Calculated properties

HSE06 hybrid DFT run on InGaZnO4 (indium gallium zinc oxide) (P2/m), interstitial germanium diffusion, with its cations ordered, path: the lowest for long-range travel along one line, charge +2 (remark: not checked against measurements) finished: migration barrier = 1.62 eV
r2SCAN+rVV10 run on fluorine-terminated (0001) surface of α-quartz SiO2 (9.7 F atoms per nm²), etch step (*O)2SiF2 + CH3F(g) → (*O)SiF3 + *OCH3 (CH3F breaking the Si-O back bond), supercell cross-section 1.44 nm² (remark: this method missed its lab check on barriers) finished: activation barrier (from the adsorbed state) = 2.68 eV, transition-state energy (relative to the separated reactants) = 2.44 eV, reverse barrier = 2.08 eV, overall barrier (largest rise from any state to a later one) = 2.68 eV
r2SCAN+rVV10 run on bare Ru(0001), reaction Hf(MeCp)2Me(OMe) → C14H19HfO* + H* (by C-H scission; Hf(MeCp)2Me(OMe) = methoxo(methyl)bis(methylcyclopentadienyl)hafnium) at a full inhibitor layer of trimethoxy(propyl)silane (bound by Si(nPr)(OMe)3 → SiC6H15O3* + ½ H2; 1.9 per nm²), less one molecule per cell,, 1.57 nm² cell (remark: an unconfirmed saddle; other bonds change too) finished: reacting C-H distance at the transition state = 1.48 Å, reacting H-Ru distance at the transition state = 1.65 Å, reacting C-Ru distance at the transition state = 2.09 Å